| crystal | space group | case | theory | remark | result |
|---|---|---|---|---|---|
| monoclinic HfO<sub>2</sub>(-111) fluorinated to 18.3 F atoms/nm² | - | C atom (bonded to H, O and 2 C) of intact adsorbed iPrOH, areal coverage of 0.76 per square nanometer | r2SCAN on r2SCAN+rVV10 geometries | the surface is metastable, as it has a lower form; a bond of the surface opens | ground-state partial charge on C from Bader analysis 0.40 e; Bader charge on C in the core-hole state, including the charge of the hole -0.62 e; screening electrons gained by the adsorbate with the core hole (Bader count, which overstates charge transfer) 0.12 |
| alpha-quartz SiO2 | P3221 | Mg on Si's site next to a vacancy of O, charge 0, atom: Mg with 3 O at 1.82 to 1.84 Å, part of the defect | r2SCAN | - | ground-state q<sub>Bader</sub>(Mg) 1.67 e |
| amorphous InGaZnO4 of low density (4.75 g/cm³) | - | O atom (of a hydroxyl; neighbours In at 2.18 Å (which has 5 O), In at 2.20 Å (6 O); H at 0.970 Å; 0.97 Å from the defect) at interstitial H (charge +1; as a hydroxyl; nearest metals In at 2.6 Å, In at 2.6 Å, Ga at 2.8 Å, Zn at 3.4 Å and In at 3.5 Å) | r2SCAN | such values missed their lab check; a learned potential made the glass | ¹⁷O quadrupole coupling constant (C_Q) -6.50 MHz; asymmetry η<sub>Q</sub> of the quadrupole coupling tensor 0.45 |
| thermal (plasma-free) ALD of Ru on Ru(0001), Ru<sub>3</sub>(CO)<sub>12</sub> + N<sub>2</sub>H<sub>4</sub> chemistry | - | doses: 10 Pa for 2 s then 100 Pa for 10 s, with 5 s purges | a mean-field microkinetic model on optB88-vdW//rev-vdW-DF2 (worse than guessing on published processes) | this model missed its lab check; the model has no sink for the precursor's carbon, so any that stays limits growth; unlimited, CVD-like growth from an endless supply of gas, with solid C favoured | net Ru deposition per ALD cycle at 200 °C 3200 atoms/nm²; net Ru deposition per ALD cycle at 300 °C 250000 atoms/nm² |
| Si DB (back bonds: 2 Ge, 1 O) near the HfO<sub>2</sub>/SiO<sub>2</sub>/Si<sub>0.75</sub>Ge<sub>0.25</sub>(001) interface (Si<sub>0.75</sub>Ge<sub>0.25</sub> pseudomorphic to Si) | - | 0.4 Å into the Si0.75Ge0.25 from interface 4, the lower (001) face of Si0.75Ge0.25 against SiO2, total charge 0, reaction: among the atoms of Si• + H2S, a step that breaks Hf-S and forms Si-S and Hf-H | r2SCAN + transition-state theory with a kT/h prefactor | one path at one site in one model; a more direct path may be much lower; not checked against measurements | common logarithm of the forward rate coefficient in s⁻¹, with zero-point correction, at 125 °C 6.1; common logarithm of the forward rate coefficient in s⁻¹, with zero-point correction, at 400 °C 9.1; log10 k<sub>r</sub> (s⁻¹, ZPE-corrected, T = 125 °C) 10.0; log10 k<sub>r</sub> (s⁻¹, ZPE-corrected, T = 400 °C) 11.4 |